Simulation summary

[HSE06] tetragonal Cs₃ZnH₅ (I4/mcm, tetragonal), vacancy on the H sublattice, site 4c at 0 0 0 (remark: further charges may be stable): ε(0/+) − Ev = 2.36 eV, Ec − ε(0/+) = 1.35 eV
[HSE06] orthorhombic BaBe₂Si₂O₇ (Pmn2₁, orthorhombic), Si antisite on the Be site: ε(0/2+) − Ev = 5.18 eV, Ec − ε(0/2+) = 2.46 eV, ε(2-/0) − Ev = 6.60 eV, Ec − ε(2-/0) = 1.04 eV
[r²SCAN] C-type yttrium oxide, vacancy–Hf defect pair (V_Y–Hf_Y) (remark: the host may rearrange around Hf_Y–v_Y(+1)): ε(2-/+) − Ev = 0.74 eV
[r2SCAN with HSE06 band edges] monoclinic Y₂OS₂ (P2₁/c, monoclinic), O antisite on the S site, site 4e at 0.18 0.63 0.58: ε(0/+) − Ev = 0.31 eV, Ec − ε(0/+) = 3.27 eV
[r2SCAN+rVV10 with HSE06 band edges] Ag2GaAlSe4 (I-4), Ga on Ag's site, site 2a at 0 0 0 (remark: further charges may be stable): ε(+/2+) − Ev = 1.01 eV, Ec − ε(+/2+) = 0.87 eV, ε(0/+) − Ev = 1.10 eV, Ec − ε(0/+) = 0.78 eV
[HSE06] 4H-silicon carbide, Ti–N defect pair (Ti_Si–N_C): ε(0/+) − Ev = 2.20 eV, Ec − ε(0/+) = 0.94 eV
[HSE06] wurtzite beryllium oxide, Be-site vanadium: ε(-/0) − Ev = 7.46 eV, Ec − ε(-/0) = 2.11 eV, ε(2-/-) − Ev = 9.07 eV, Ec − ε(2-/-) = 0.51 eV, ε(3-/2-) − Ev = 9.08 eV, Ec − ε(3-/2-) = 0.49 eV
[r2SCAN with HSE06 band edges] cubic yttrium carbonate (I2₁3, cubic), O-site F, site 12b at 0.48 0 0.25 (remark: further charges may be stable): ε(-/+) − Ev = 4.26 eV, Ec − ε(-/+) = 3.47 eV
[DD-RSH-CAM] Ca3Al2P4 (C2/c), Al on P's site, site 8f at 0.11 0.33 0.48 (remark: further charges may be stable): ε(0/+) − Ev = 0.72 eV, Ec − ε(0/+) = 1.40 eV, ε(-/0) − Ev = 1.08 eV, Ec − ε(-/0) = 1.04 eV, ε(2-/-) − Ev = 1.61 eV, Ec − ε(2-/-) = 0.51 eV
[r2SCAN+rVV10 with HSE06 band edges] rhombohedral indium monosulfide (R3m, rhombohedral), S-site Cl, site 3a at 0 0 0.29 (remark: further charges may be stable): ε(-/+) − Ev = 1.53 eV, Ec − ε(-/+) = 0.13 eV
[r2SCAN with HSE06 band edges] PbFCl-type yttrium fluorosulfide, S-site Br: ε(0/+) − Ev = 2.26 eV, Ec − ε(0/+) = 0.02 eV
[r2SCAN with HSE06 band edges] wurtzite aluminum nitride (P6₃mc, hexagonal), N-site As: ε(2+/3+) − Ev = 0.37 eV, Ec − ε(2+/3+) = 5.23 eV, ε(+/2+) − Ev = 0.77 eV, Ec − ε(+/2+) = 4.83 eV, ε(0/+) − Ev = 1.45 eV, Ec − ε(0/+) = 4.15 eV
[r2SCAN+rVV10 with HSE06 band edges] trigonal ordered CdSe₀.₅S₀.₅ (P3m1, trigonal), S antisite on the Cd site, site 1b at 1/3 2/3 0.48: ε(+/2+) − Ev = 0.15 eV, Ec − ε(+/2+) = 1.59 eV, ε(0/+) − Ev = 0.56 eV, Ec − ε(0/+) = 1.18 eV, ε(-/0) − Ev = 1.12 eV, Ec − ε(-/0) = 0.61 eV
[r2SCAN with HSE06 band edges] ilmenite-type zinc metastannate (R3̄, rhombohedral), Sn-site Ni (remark: further charges may be stable): ε(-/0) − Ev = 2.48 eV, Ec − ε(-/0) = 0.87 eV, ε(2-/-) − Ev = 2.77 eV, Ec − ε(2-/-) = 0.58 eV
[DD-RSH-CAM] monoclinic Sr₂Zn₂As₃ (C2/m, monoclinic), As-site Te, site 4i at 0.35 0 0.71: ε(0/+) − Ev = 0.67 eV, Ec − ε(0/+) = 0.01 eV
[r2SCAN with HSE06 band edges] monoclinic ZnP₂S₆ (C2/c, monoclinic), Zn-site In (remark: further charges may be stable): ε(-/+) − Ev = 1.84 eV, Ec − ε(-/+) = 1.20 eV, ε(3-/-) − Ev = 2.11 eV, Ec − ε(3-/-) = 0.94 eV
[r2SCAN with HSE06 band edges] Cs3Y(PO4)2 (P21), O vacancy, site 2a at 0.43 0.32 0.99 (remark: further charges may be stable): ε(0/2+) − Ev = 2.75 eV, Ec − ε(0/2+) = 3.51 eV
[HSE06] orthorhombic ordered Cd₀.₅Zn₀.₅Se (Pmn2₁, orthorhombic), Se-site F, site 2a at 0 0.1 0.61: ε(-/+) − Ev = 1.65 eV, Ec − ε(-/+) = 0.20 eV
[r2SCAN with HSE06 band edges] monoclinic Ba₂MgGa₂P₄ (C2/m, monoclinic), Mg-site Li: ε(-/+) − Ev = 0.59 eV, Ec − ε(-/+) = 0.33 eV
[HSE06] CdZnS2 (Pmc21), S on Zn's site: ε(+/2+) − Ev = 0.37 eV, Ec − ε(+/2+) = 2.25 eV, ε(0/+) − Ev = 0.51 eV, Ec − ε(0/+) = 2.11 eV, ε(2-/0) − Ev = 1.75 eV, Ec − ε(2-/0) = 0.87 eV
[r2SCAN+rVV10 with HSE06 band edges] cubic ordered Mg₀.₂₅Cd₀.₇₅S (P4̄3m, cubic), Mg-site Al: ε(0/+) − Ev = 2.65 eV, Ec − ε(0/+) = 0.04 eV
[HSE06] orthorhombic barium sulfate (Pnma, orthorhombic), vacancy on the O sublattice, site 8d at 0.08 0.03 0.81: ε(0/2+) − Ev = 2.27 eV, Ec − ε(0/2+) = 5.85 eV
[HSE06] rhombohedral Sr₆CaZr(BO₃)₆ (R3̄, rhombohedral), Zr-site Al (remark: further charges may be stable): ε(-/0) − Ev = 0.77 eV, Ec − ε(-/0) = 5.32 eV
[r2SCAN with HSE06 band edges] rhombohedral Sr₂CuO₂Br (R3̄m, rhombohedral), O-site F: ε(0/+) − Ev = 2.95 eV, Ec − ε(0/+) = 1.24 eV, ε(-/0) − Ev = 3.26 eV, Ec − ε(-/0) = 0.93 eV